Computed values

(2×2) phase of fcc-site O on Ir(111) at 1/4 ML coverage, surface Ir atom (bonded to 9 Ir, and to O of the adsorbate; 1.2 Å below the adsorbate-free surface's top heavy atom) beside intact adsorbed Mo(CO)6, coverage 0.98 per nm² | RPBE ΔSCF on r2SCAN+rVV10 geometries (remark: its lab check passed, but had no case like this; partly dissociated, with a bond stretched by over 18%; at best metastable, as a reacted form is lower; a bond of the surface opens) | core-level Ir 4f7/2 binding energy (from the Fermi level, calibrated to one measured line) 60.39 eV | core-level Ir 4f7/2 binding-energy shift (relative to the substrate's own line) -0.42 eV